the RPA on formation and cohesion (on r²SCAN's orbitals) predicts that half-Heusler TiFeTe (remark: from hcp Ti) has an ACFDT-RPA formation energy of -0.52 eV atom⁻¹.